DFT results

Within HSE06 hybrid DFT, Ca4ZnCu5Al2 (Amm2) is found to have an average volume per atom of 19 Å³/atom.

Within r²SCAN+D3(BJ)+SOC, a La atom occupying a Sr lattice site (5-fold site) in Sr5InGa5 (P-6m2) (1 in 15) is found to have a density of electronic states g(E) within roughly 0.4 eV on either side of the Fermi level of 0.470 states/eV per atom.

Within EAM (force field), ZrPtPd4 (F-43m) is found to have an average volume per atom of 17 Å³/atom.

Within r²SCAN+D3(BJ), As substituting for S (site 1 of 4) in WVS4 (P-3m1) (1 in 24) (remark: doubtful: this method may have relaxed the cell to another structure than the given one) is found to have a density of electronic states g(E) within roughly 0.4 eV on either side of the Fermi level of 0.170 states/eV per atom, a spin polarisation of the electronic states near the Fermi level of -40.99 %, a total spin moment per cell of 6.712 μB and a largest atomic spin magnetic moment of 1.044 μB.

Within HSE06 hybrid DFT, a Bi atom occupying a Pb lattice site in BaCaPb (Pnma) (1 in 8) is found to have a calculated largest energy gap near the Fermi level of 0.319 eV, a total spin moment per cell of 0.998 μB and a largest atomic spin magnetic moment of 0.012 μB.

A sheet of TlCdFBr2 (P21/m) (1 layer) was studied in DFT-LDA, where its E_vac − E_CBM equals 3.2 eV.

Within HSE12s, a (110) film of Mn2CoZn (about 8 Å thick) (remark: doubtful) is found to have a WF of 4.2 eV.

silver aluminum disulfide (P3m1) was studied in HSE12, where its calculated largest energy gap near the Fermi level equals 3.199 eV and its calculated gap between the highest occupied and lowest unoccupied levels equals 3.199 eV. Experiment gives AgAlS2 (chalcopyrite, I-42d) a band gap of 3.13 eV.

The (11-20) facet of hexagonal perovskite barium nickel trioxide (11.2 Å film) was studied in HSE06 hybrid DFT, where its calculated minimum direct band gap equals 2.875 eV.

Within DFT (PBEsol), a neutral Sn vacancy (site 1 of 3) in Sr2Pd3InSn4 (P-4m2) (30-atom cell, from the pure elements) is found to have a formation energy E_f of 2.0 eV.

MnCoGa (I4mm) was studied in HSEsol, where its calculated band gap equals 0.0 eV.

Within HSE06+D3(BJ), a sheet of Nb2MoSe6 (C2/m) (1 layer) (remark: doubtful: it includes the strain energy of another functional's geometry) is found to have a formation energy from the elements of -0.6 eV per atom.

Within PET-MAD-S 1.6 (machine-learned potential), Te substituting for P (next to 4 Ga) in Ga2Al4N3P3 (P3m1) (1 in 12) is found to have a substitution energy of 1.2 eV.

rhombohedral BiAlO3 was studied in DD-r²SCANH, where its calculated largest energy gap near the Fermi level equals 4.861 eV and its calculated gap between the highest occupied and lowest unoccupied levels equals 4.861 eV.

Within MS-PBEl, Y6PdIn2 (P-62m) is found to have a density of electronic states g(E) within roughly 0.4 eV on either side of the Fermi level of 1.345 states/eV per atom.

TaNb2Co9 (R-3m) was studied in SOGGA (remark: doubtful: it includes the strain energy of another functional's geometry), where its formation energy from the elements equals -0.2 eV per atom.